{"compound": "bare W(110)", "system": "one impact of a neutral 50 eV Ar atom, incident along the normal, on a line that passes 0.87 Å from W at the top and 0.84 Å from W 2.1 Å below the top, slab at 0 K, depths below the host's highest atom, negative above it", "method": "r2SCAN molecular dynamics", "remark": "one trajectory, not a mean", "projectile depth at 0.8 fs [Å]": -4.17, "projectile depth at 5 fs [Å]": -3.52, "projectile depth at 9.2 fs [Å]": -2.87, "projectile depth at 13.4 fs [Å]": -2.22, "projectile depth at 17.7 fs [Å]": -1.57, "projectile depth at 22.9 fs [Å]": -0.98}
{"compound": "decomposition SiH2Cl* → SiH2* + Cl* over MnP-structured RhSi (011), Si termination, axes b < a < c", "method": "rev-vdW-DF2", "Si-Cl bond length in the transition state (breaking bond) [Å]": 2.59, "imaginary frequency of the transition state (magnitude, rigid slab) [cm-1]": 81, "net Bader charge of the adsorbate at the transition state [e]": -0.09, "zero-point energy contribution to the forward activation barrier [eV]": -0.01}